DFT results

Crystal & Space group & Case & Functional & Remark & Result \\
\hline
O3-NaTiS2 & R-3m & - & BEEF-vdW & - & density of electronic states g(E) within roughly 0.2 eV on either side of the Fermi level 0.721 states/eV per atom; average v$_{F}$ 2.724 10⁵ m/s \\
PtRh$_{2}$Ir & P4/mmm & - & HSE06 & - & density of electronic states g(E) within roughly 0.2 eV on either side of the Fermi level 0.804 states/eV per atom; average v$_{F}$ 6.017 10⁵ m/s \\
Ti2Nb & I4/mmm & (001) surface, 17.5 Å film & PBEsol & - & density of electronic states g(E) within roughly 0.2 eV on either side of the Fermi level 1.700 states/eV per atom \\
MnGa2S4 & R3m & sheet, 1 layer & r²SCAN & - & density of electronic states g(E) within roughly 0.2 eV on either side of the Fermi level 0.226 states/eV per atom; spin polarisation in the vicinity of the Fermi level 24.64 %; maximum spin magnetic moment on a single atom 4.134 Bohr magnetons \\
IrRuBaGe$_{2}$ & I$\bar{4}$m2 & (100) facet, 4.3 Å slab & HISS & doubtful & density of electronic states g(E) within roughly 0.2 eV on either side of the Fermi level 0.591 states/eV per atom \\
Sr2LaAg6 & P6/mmm & (10-10) surface, 21.3 Å film & PBEsol & doubtful & density of electronic states g(E) within roughly 0.2 eV on either side of the Fermi level 0.526 states/eV per atom \\
MoZr$_{2}$Ge$_{2}$ & P4/mbm & (100) facet, 10.2 Å slab & PBEsol & - & density of electronic states g(E) within roughly 0.2 eV on either side of the Fermi level 0.846 states/eV per atom \\
Ga$_{3}$MgCa & I$\bar{4}$m2 & - & HSE06 & - & density of electronic states g(E) within roughly 0.2 eV on either side of the Fermi level 0.198 states/eV per atom \\